Calculated properties

Calculations on HfCoNiSi2 (space group Cccm) with PBEsol yield an atomic volume of 13.1 Å³ per atom.

Calculations on a sheet of Sn3ZnO4 (+1.5% biaxial strain in its plane) with HSE06@PBE yield a calculated minimum direct band gap of 3.576 eV.